DFT results

[B3PW91] K2AgSb (space group No. 63), -1.5% uniaxial deformation along [100]: calculated band gap = 2.1 eV
[r2SCAN] Zn2Sn2S3Se (space group No. 8) (remark: doubtful: it relaxed to a cell whose proportions differ from the given one's by over 8%): calculated band gap = 1.8 eV
[PBE0] BiSAt (space group No. 11), +4.5% strain along the [100] axis, no transverse cell relaxation: calculated band gap = 2.6 eV
[PBEsol] fluorite-type FeSi2, +2.4% (001) biaxial strain: calculated band gap = 0.0 eV [experimental value: FeSi2 (β, Cmce): band gap = 0.83 eV (single crystal, indirect, p-type, extrapolated to 0 K, exciton binding energy of 12.6 meV assumed, optical absorption)]
[HSE06] BeZn5S3Te3 (space group P3m1): calculated band gap = 1.3 eV
[HSE06] Al2CO (space group R-3m), +3% biaxial strain in the (11-20) plane, other dimensions held: calculated band gap = 1.4 eV
[r2SCAN] ordered Rb0.5Li0.5Cl (space group No. 63): calculated band gap = 5.9 eV
[revTPSS] SnGe3Se3Te (space group No. 6), -1.6% (001) biaxial strain: calculated band gap = 0.3 eV